Compound  Case  Functional  Remark  Result
amorphous SiO2 with 4.1 Si-CH3 per nm²  surface O atom (bonded to 2 Si; 2.9 Å below the adsorbate-free surface's top heavy atom) beside reacted acetylacetone (enol) (turned into C6H11O2 (with CH3 from the slab, on Si)), coverage 0.69 per nm²  PBEsol ΔSCF on r2SCAN+rVV10 geometries  its lab check passed, but had no case like this; one small patch, and a learned potential made the glass; other products may be lower  O 1s binding energy (referenced to the vacuum level of the adsorbate-free surface, calibrated to one measured line) 537.33 eV; O 1s CLS relative to the substrate component 0.02 eV
hydroxylated monoclinic HfO2(-111), with 2.3 terminal OH and 2.3 bridging OH per nm²  surface O atom (bonded to H and Hf, and to Si of the adsorbate; 0.1 Å above the adsorbate-free surface's top heavy atom) beside intact adsorbed Si(OEt)4, coverage 0.76 per nm²  r2SCAN ΔSCF on r2SCAN+rVV10 geometries  its lab check passed, but had no case like this  O 1s binding energy (referenced to the vacuum level of the adsorbate-free surface, calibrated to one measured line) 537.20 eV; O 1s CLS relative to the substrate component 2.00 eV; O 1s CLS in the initial-state approximation, relative to the substrate peak 0.73 eV; final-state relaxation term in BE(O 1s) − BE(substrate O 1s) 1.27 eV
am-Al$_2$O$_3$ with a surface OH concentration of 7.2 per nm²  surface O atom (bonded to 2 Al, and to Al of the adsorbate; accepting an H bond from O; 1.3 Å below the adsorbate-free surface's top heavy atom) beside reacted Al(NMe2)3 (turned into C6H19AlN3 (with H from the slab, on Al and O)), 0.90 nm⁻² coverage  r2SCAN ΔSCF on r2SCAN+rVV10 geometries  its lab check passed, but had no case like this; one small patch, and a learned potential made the glass; the surface is metastable, as it has a lower form; other products may be lower  O 1s binding energy (referenced to the vacuum level of the adsorbate-free surface, calibrated to one measured line) 536.17 eV; O 1s CLS relative to the substrate component 0.14 eV; O 1s CLS in the initial-state approximation, relative to the substrate peak 0.12 eV; final-state relaxation term in BE(O 1s) − BE(substrate O 1s) 0.02 eV
(2×2)-O_fcc/Ir(111) at θ_O = 0.25  surface O atom (bonded to H and Ir, and to Si of the adsorbate; donating an H bond to Cl; 1.0 Å above the adsorbate-free surface's top heavy atom) beside reacted SiHCl3 (split into Cl2Si (on Ir and O), H (on O) and Cl (on Ir)), 0.98 nm⁻² coverage  PBEsol ΔSCF on r2SCAN+rVV10 geometries  its lab check passed, but had no case like this; other products may be lower  O 1s binding energy (referenced to the Fermi level, calibrated to one measured line) 531.64 eV
pristine p(2×2)-reconstructed Si(100) with buckled dimers  O atom (in C3H9OSi; bonded to Si, and to Si of the surface) of reacted SiMe3(OMe) (split into C3H9OSi (on Si) and CH3 (on Si)), 0.85 nm⁻² coverage  r2SCAN ΔSCF on r2SCAN+rVV10 geometries  its lab check passed, but had no case like this; other products may be lower  O 1s binding energy (referenced to the vacuum level of the adsorbate-free surface, calibrated to one measured line) 536.38 eV
fluorinated wurtzite ZnO(10-10), with 11.9 F per nm²  surface O atom (bonded to 4 Zn; 2.6 Å below the surface's top heavy atom; one of 4 alike)  PBEsol ΔSCF on r2SCAN+rVV10 geometries  its lab check passed, but had no case like this; the surface is metastable, as it has a lower form  O 1s ionization potential (IP, relative to vacuum, aligned to one experimental line) 537.06 eV; O 1s CLS relative to the substrate component -0.14 eV